Calculated properties

Crystal & Space group & Theory & Result \\
\hline
LuTe & P63/mmc & r²SCAN & density ρ 9.11 g/cm3; cohesive energy per atom 4.59 eV per atom; density of states at the Fermi energy 0.61 per eV per atom \\
Ag$_2$CuK$_3$As$_2$ & #12 & r²SCAN & density ρ 4.28 g/cm3; ΔE vs. competing phases -2 meV atom⁻¹; cohesive energy per atom 2.67 eV per atom \\
NaCuZrTe3 & Cmcm & r²SCAN+rVV10 & density ρ 5.86 g/cm3; ΔE vs. competing phases 8 meV atom⁻¹; cohesive energy per atom 3.99 eV per atom; density of states at the Fermi energy 0.08 per eV per atom \\
YNiSi & I41md & r²SCAN & density ρ 5.39 g/cm3; ΔE vs. competing phases -24 meV atom⁻¹; cohesive energy per atom 5.32 eV per atom; density of states at the Fermi energy 0.62 per eV per atom \\